Simulation summary

Calculations on an iron atom occupying a silicon lattice site (Fe_Si) in 3C-carborundum (3C polytype, charge 0, spin 2, about C3v symmetry, nucleus: C with 3 Si at 1.86 to 1.89 Å and 1 Fe at 1.97 Å, 1.97 Å from the atom with the most spin, mean of 3 alike) with HSE06 (remark: may be spin-contaminated) yield a ¹³C hyperfine A-tensor eigenvalue closest to zero of -0.14 MHz, a ¹³C hyperfine principal value A2 (intermediate in magnitude) of 1.88 MHz, an A(¹³C) principal value (largest in magnitude) of 11.2 MHz and a core-polarization contribution to the ¹³C isotropic hyperfine coupling constant of -2.55 MHz.